Computed values

Calculations on LuScN$_2$ (R$\bar{3}$m, no. 166) with ensemble Monte Carlo (on r2SCAN's valleys corrected by HSE06) (remark: with imaginary phonons left out) yield a Monte Carlo electron mobility along the field of 1100 cm2/V·s, a mean electron energy ⟨E⟩ (F = 100 kV/cm) of 0.112 eV, a transient electron drift velocity averaged over the initial 50 nm at 100 kV/cm of 2.01 10⁷ cm/s and an electron drift velocity v$_d$ at E = 100 kV/cm of 2.22 10⁷ cm/s.

Calculations on BaNd$_2$Mn$_2$O$_7$ (I4/mmm, no. 139) with r²SCAN yield a shear modulus of 81 GPa and a Young's modulus (Y) of 208 GPa.

Calculations on rock-salt LiCl with r2SCAN's bands fitted to HSE06's (with spin-orbit coupling) yield a HSE06 band gap of the underlying bands, including spin–orbit coupling of 7.74 eV.

Calculations on bixbyite-type Fe$_2$O$_3$ with r2SCAN+U yield a magnetic moment per atom of 0.0 Bohr magnetons per atom. Measurements on Fe2O3 (γ, defect spinel, Fd-3m) find a saturation moment per atom of 0.5 μB.

With r²SCAN, we obtain for Y$_2$AuAl (Fm$\bar{3}$m, no. 225) a volume per atom of 24 Å^3/atom.

With HSE, we obtain for Ag$_2$InGaO$_4$ (P2/m, no. 10) an E$_f$ of -1.2 eV atom⁻¹.

With derived from Berry phases for the Born charges (r2SCAN+U), we obtain for Fe$_4$Ti$_2$O$_9$ (Cc, no. 9) a largest principal component of the Born dynamical charge on titanium of 6.02 e.

Calculations on the (11$\bar{2}$0) Zr$_3$O surface (P6$_3$22, no. 182) with r²SCAN yield a vacuum work function of 3.6 eV.

With r²SCAN, we obtain for Tm$_2$Cu$_2$Hg (P4/mbm, no. 127) a K$_0$ of 86 GPa.

With r²SCAN, we obtain for the (110) surface of PdSnSe (P213) a surface energy γ of 0.8 J/m2.

Calculations on GaAl$_2$P$_3$ (Cc, no. 9) with r2SCANh (remark: without LO-TO splitting) yield a highest optical phonon frequency at Γ of 449 cm-1.

With r²SCAN, we obtain for K2HgSnTe4(100) surface (I-42m, tetragonal) a surface energy γ of 0.2 J/m2.

With r²SCAN, we obtain for the (0 0 1) tetragonal spinel ZnMn$_2$O$_4$ surface an IP of 5.4 eV.

Calculations on chalcopyrite LiAlTe$_2$ with evGW0 yield a calculated band-gap energy of 3.9 eV.

With strained cells' stresses (r2SCAN+rVV10), we obtain for BiRhTe (P2$_1$3, no. 198) a longitudinal elastic constant supplied to AMSET of 190 GPa.

Calculations on chalcopyrite CuGaTe2 (I-42d) with DD-RSH-CAM with spin-orbit coupling yield a calculated band-gap energy of 1.5 eV. Measurements on it find a band gap of 1.23 eV (chalcopyrite).

With r²SCAN, we obtain for Cu$_4$Se$_5$S (Pmmn, no. 59) a r2SCAN electron-phonon resistivity at room temperature in the lowest-resistivity direction of 69.73 μΩ·cm.

With r2SCAN+U, we obtain for La$_5$V$_2$O$_{12}$ (C2, no. 5) a volume per atom of 15 Å^3/atom.

Calculations on CaZrV$_2$O$_8$ (I$\bar{4}$m2, no. 119) with r2SCAN+rVV10 yield a K$_0$ of 152 GPa.

With r²SCAN, we obtain for the (1 1 0) SrZr$_2$O$_5$ surface (Cmcm, no. 63) a surface energy γ of 1.1 J/m2.

With HSE, we obtain for YGaN$_2$ (Pmc2$_1$, no. 26) a κ$_{ph}$(300 K) along a from HSE06 Boltzmann transport calculations of 19.45 W m-1 K-1, a lattice thermal conductivity along the b axis at room temperature from the Boltzmann transport equation with HSE06 of 12.06 W m-1 K-1, a c-axis lattice thermal conductivity at room temperature from the Boltzmann transport equation with HSE06 of 20.74 W m-1 K-1, a Λ at κ$_{cum}$/κ$_L$ = 0.5 (HSE06 phonon BTE, 300 K) of 45.1 nm, a mean lattice contribution to the thermal conductivity at room temperature with all elements monoisotopic (Boltzmann equation, HSE06) of 17.55 W m-1 K-1 and a proportion of heat-carrying phonon scattering due to 4-phonon interactions at room temperature (Peierls-Boltzmann equation, HSE06 hybrid functional) of 6.0 %.

Calculations on Y3MnO7 (C2221) with r²SCAN yield a K$_0$ of 155 GPa.

With r²SCAN, we obtain for InNb$_2$S$_4$ (Imm2, no. 44) a K$_0$ of 49 GPa.

With r2SCAN+rVV10, we obtain for Gd3FeO6 (Cmc21) a volume per atom of 14 Å^3/atom.